[r2SCAN] IrIn2 [Fddd], crystal structure from r²SCAN, cell edges a, b, c in order of increasing length: vF (Fermi-surface average) = 6.14 ×10⁵ m/s
[HSE06] 1T'-molybdenum ditelluride, r2SCAN-relaxed structure, b < a < c (remark: without dispersion, so weakly bound layers or chains may lie too far apart; its Fermi surface is small, so slight doping could change this greatly): vF (Fermi-surface average) = 3.09 ×10⁵ m/s